r2SCAN ΔSCF on r2SCAN+rVV10 geometries gives an F atom (in F3S; bonded to S) of reacted SF4 (split into F3S (on Hf and O) and F (on Hf)) on clean (1̄11)-oriented monoclinic HfO₂ surface (surface coverage 0.76 nm⁻²) (remark: not checked against measurements; other products may be lower) a F 1s CLS relative to gas-phase SF₄ (F bonded to S, averaged over 4 atoms) of -1.20 eV, an initial-state part of the F 1s BE shift, referenced to F bonded to S in gaseous SF₄, mean over 4 such atoms of 0.59 eV and a final-state component of the F 1s core-level shift (CLS) vs. F bonded to S in gas-phase SF₄, mean of 4 such atoms of -1.79 eV.
r2SCAN ΔSCF predicts that a Ti–F defect pair (Ti_Zr–Fᵢ) in monoclinic zirconium(IV) oxide (P2₁/c) (charge -1, atom: F with 3 Zr at 2.22 to 2.34 Å and 6 O at 2.29 to 2.63 Å, part of the defect) (remark: such values missed their lab check, which had only other elements) has a F 1s core-level binding energy shift relative to substitutional F on the O site in charge state +1 of -1.79 eV, a F 1s initial-state CLS vs. F_O (q = +1) of -1.61 eV and a final-state component of the F 1s CLS (vs. F_O with q = +1) of -0.18 eV.
r2SCAN ΔSCF on r2SCAN+rVV10 geometries predicts that an F atom (in ClF; bonded to Cl) of reacted ClF3 (split into ClF (on La) and 2 × F (on La)) on bare hexagonal La2O3(0001) (coverage 0.83 per nm²) (remark: not checked against measurements; other products may be lower; a little less sure, as it converged slowly) has a F 1s CLS relative to gas-phase ClF₃ (F bonded to Cl, averaged over 3 atoms) of -3.55 eV and a final-state component of the F 1s core-level shift (CLS) vs. F bonded to Cl in gas-phase ClF₃, mean of 3 such atoms of -2.56 eV.